Calculated properties

- Mn2Na2O3 (space group #96): PBE+U calculated gap between occupied and unoccupied bands at the sampled k-points (may overestimate the band gap, reported as 0 below 0.1 eV) 1.02 eV
- PbNb6Ge (space group #187): TPSS electronic density of states near the Fermi level (within about 0.2 eV) 1.077 states/eV per atom
- Na2H3CO4F (space group P21/m), +2% biaxial strain in the (010) plane: mBJ calculated min. direct gap 8.578 eV
- hexagonal close-packed Os, under uniaxial strain of +1% in the [11-20] direction: PBE electronic density of states near the Fermi level (within about 0.2 eV) 0.577 states/eV per atom, mean carrier speed at the Fermi energy 7.925 10⁵ m/s